Simulation summary

## MgScCu₂ [P4/mmm]
LDA results
average volume per atom: 15.3 Å3/atom

## Cs₂CaCd₂Te₄ [C2/m]
PET-MAD-S 1.6 (machine-learned potential) results
remark: without LO-TO splitting
highest phonon wavenumber at q = 0 (without LO–TO splitting): 188 cm-1

## BaMgAg₂In₂ [P3̄m1]
SG4 results
D(E) averaged from about 0.2 eV below to about 0.2 eV above E_F: 0.517 states/eV per atom

## half-Heusler TiCoAs [F4̄3m]
LDA results
lowest q = 0 optical phonon frequency ν_opt (minus sign if imaginary): 266.1 cm-1